DFT results

compound	system	theory	static dielectric constant perpendicular to c at fixed strain	clamped static relative permittivity along the c axis
wz-Al₀.₆₇Sc₀.₃₃N with Si and compensating vacancies on 12.5% and 4.17% of the cation lattice sites, respectively	fully relaxed, single Al₂₄Sc₁₆Si₆N₄₈ SQS	r2SCAN+rVV10	9.85	12.79